{"formula": "HgSr2Ge(110) slab", "sg": "Fm-3m", "case": "d_slab = 13.6 Å", "xc": "r²SCAN+SOC", "E_surf [J m⁻²]": 0.64}
{"formula": "InAg2BaSe4(100) slab", "sg": "I-42m", "case": "d_slab = 10.8 Å", "xc": "HSE06", "remark": "doubtful: it includes the strain energy of another functional's geometry", "E_surf [J m⁻²]": 0.35}
{"formula": "AlRu4Ta3(110) slab", "sg": "P4/mmm", "case": "d_slab = 6.5 Å", "xc": "HSE06", "remark": "doubtful: it includes the strain energy of another functional's geometry", "E_surf [J m⁻²]": 2.59}
{"formula": "InPt5(010) slab", "sg": "Cmmm", "case": "d_slab = 17.9 Å", "xc": "r2SCAN", "E_surf [J m⁻²]": 1.96}
{"formula": "Sn5S6(110) slab", "sg": "C2/m", "case": "d_slab = 11.8 Å", "xc": "r²SCAN+D3(BJ)", "remark": "doubtful: the cells may differ in a second way, such as a distortion that only some of them made, so their differences needn't come from the stated change", "E_surf [J m⁻²]": 0.18}
{"formula": "Al3NiCo2(101) slab", "sg": "P4/mmm", "case": "d_slab = 10.7 Å", "xc": "r2SCAN", "E_surf [J m⁻²]": 2.76}
{"formula": "Sn4Ru(110) slab", "sg": "Ccce", "case": "d_slab = 11.0 Å", "xc": "r²SCAN+rVV10", "remark": "doubtful: it includes the strain energy of another functional's geometry", "E_surf [J m⁻²]": 0.98}
{"formula": "Ag4Pt7(001) slab", "sg": "C2/m", "case": "d_slab = 20.1 Å", "xc": "SG4", "remark": "doubtful: it includes the strain energy of another functional's geometry", "E_surf [J m⁻²]": 1.88}
{"formula": "Al3GaP2Sb2(010) slab", "sg": "Cm", "case": "d_slab = 8.2 Å", "xc": "SevenNet-l3i5+D3(BJ) (machine-learned potential)", "E_surf [J m⁻²]": 0.82}
{"formula": "Al2Hf6N(111) slab", "sg": "Fm-3m", "case": "d_slab = 20.1 Å", "xc": "r2SCAN", "E_surf [J m⁻²]": 1.98}
{"formula": "SnPtRhSc(100) slab", "sg": "I-4m2", "case": "d_slab = 6.3 Å", "xc": "LDA", "remark": "doubtful: it includes the strain energy of another functional's geometry", "E_surf [J m⁻²]": 1.73}
{"formula": "Co2Cr(001) slab", "sg": "Cmcm", "case": "d_slab = 5.9 Å", "xc": "MEAM (force field)", "E_surf [J m⁻²]": 1.81}
{"formula": "In5PAs2Sb2(100) slab", "sg": "I-4m2", "case": "d_slab = 6.6 Å", "xc": "PET-OMat-S (machine-learned potential)", "E_surf [J m⁻²]": 0.43}
{"formula": "AlIr2TiY(100) slab", "sg": "I-4m2", "case": "d_slab = 6.0 Å", "xc": "PBEsol", "E_surf [J m⁻²]": 1.77}
{"formula": "AlAgO2(10-10) slab", "sg": "P63/mmc", "case": "d_slab = 7.5 Å", "xc": "HSE06", "E_surf [J m⁻²]": 0.83}
{"formula": "InGa4P5", "sg": "R3m", "case": "(11-20) surface, 7.8 Å film", "xc": "LDA", "remark": "doubtful: it includes the strain energy of another functional's geometry", "E_surf [J m⁻²]": 0.88}
{"formula": "HfSi2C3(100) slab", "sg": "Imm2", "case": "d_slab = 6.4 Å", "xc": "r²SCAN+D3(BJ)", "E_surf [J m⁻²]": 2.33}
{"formula": "orthorhombic VBaS3(010) slab", "case": "d_slab = 5.7 Å", "xc": "PBEsol", "E_surf [J m⁻²]": 0.36}
{"formula": "OsMgO4(010) slab", "sg": "Cmmm", "case": "d_slab = 13.0 Å", "xc": "SevenNet-0+D3(BJ) (machine-learned potential)", "E_surf [J m⁻²]": 0.70}
{"formula": "SnPt2SrAs(010) slab", "sg": "P21/m", "case": "d_slab = 8.9 Å", "xc": "PBEsol", "E_surf [J m⁻²]": 0.79}
{"formula": "MoTaB(001) slab", "sg": "Cmcm", "case": "d_slab = 4.7 Å", "xc": "BEEF-vdW", "remark": "doubtful: it includes the strain energy of another functional's geometry", "E_surf [J m⁻²]": 3.65}
{"formula": "Ni5Pd4(110) slab", "sg": "I4/mmm", "case": "d_slab = 11.0 Å", "xc": "r2SCAN", "E_surf [J m⁻²]": 1.70}
{"formula": "Nb2Zr2C3(001) slab", "sg": "C2/m", "case": "d_slab = 16.0 Å", "xc": "r2SCAN", "E_surf [J m⁻²]": 2.30}
{"formula": "Ga3NiIr2Ti3(10-10) slab", "sg": "P-62m", "case": "d_slab = 6.1 Å", "xc": "HSE06", "remark": "doubtful: it includes the strain energy of another functional's geometry", "E_surf [J m⁻²]": 2.66}
{"formula": "InZn2AgSr(100) slab", "sg": "Imm2", "case": "d_slab = 4.3 Å", "xc": "PBEsol", "E_surf [J m⁻²]": 0.82}
{"formula": "Ca5SrS6(010) slab", "sg": "C2/m", "case": "d_slab = 6.0 Å", "xc": "rev-vdW-DF2", "remark": "doubtful: it includes the strain energy of another functional's geometry", "E_surf [J m⁻²]": 1.20}
{"formula": "NiCoFe(001) slab", "sg": "Pnma", "case": "d_slab = 3.7 Å", "xc": "PBEsol", "E_surf [J m⁻²]": 2.78}
{"formula": "Al4CuCo2(101) slab", "sg": "I4/mmm", "case": "d_slab = 11.0 Å", "xc": "r²SCAN+rVV10", "remark": "doubtful: it includes the strain energy of another functional's geometry", "E_surf [J m⁻²]": 1.74}
{"formula": "Mg3Pt7", "sg": "C2/m", "case": "(100) surface, 20.8 Å film", "xc": "HSE06", "remark": "doubtful: it includes the strain energy of another functional's geometry", "E_surf [J m⁻²]": 1.51}
{"formula": "SnSrS2(100) slab", "sg": "Pmn21", "case": "d_slab = 6.2 Å", "xc": "SevenNet-l3i5 (machine-learned potential)", "E_surf [J m⁻²]": 0.61}
{"formula": "Cu3YLa2O6(110) slab", "sg": "C2/m", "case": "d_slab = 7.2 Å", "xc": "r2SCAN", "remark": "doubtful: it includes the strain energy of another functional's geometry", "E_surf [J m⁻²]": 0.78}
{"formula": "AuY5Se4(100) slab", "sg": "I4/m", "case": "d_slab = 18.1 Å", "xc": "HSE06", "remark": "doubtful: it includes the strain energy of another functional's geometry", "E_surf [J m⁻²]": 0.97}